First-principles data

DFT-r2SCAN predicts that HfCrAl (Amm2) has a net moment of 0.39 μB per atom.
r2SCAN+U predicts that Ra2CuSi2O7 (P-421m) has a net moment of 0.00 μB per atom.
DFT-r2SCAN gives SrNp2F11 (Ibam) a net moment of 0.18 μB per atom.
DFT-r2SCAN gives Ag(AsF6)F (Pnma) a net moment of 0.00 μB per atom.
r2SCAN+U predicts that Co2Fe3W(PO4)6 (R3) has a net moment of 0.11 μB per atom.
DFT-r2SCAN predicts that Hf3NbZn8 (P3m1) has a net moment of 0.29 μB per atom.
r2SCAN+U predicts that Na2LaPuO6 (P21/c) has a net moment of 0.00 μB per atom.
r2SCAN+U predicts that LuYCr2O8 (F222) has a net moment of 0.17 μB per atom.
DFT-r2SCAN predicts that Nb14FePt (P4/mmm) has a net moment of 0.06 μB per atom.
DFT-r2SCAN predicts that MnRhSi (Ima2) has a net moment of 1.31 μB per atom.
DFT-r2SCAN gives Ti2Co2Au (P4/mbm) a net moment of 0.00 μB per atom.
r2SCAN+U gives Cs2WOF5 (I4mm) a net moment of 0.11 μB per atom.